DFT results

compound; space group; system; theory; work function [eV]
cubic Sc₃Ga; Pm3̄m, no. 221; (111)-oriented surface, 10.0 Å thick film; r²SCAN+SOC; 3.7
tetragonal CoPtNi₂; I4/mmm, no. 139; (100)-oriented surface, 7.2 Å thick film; HSE06; 4.5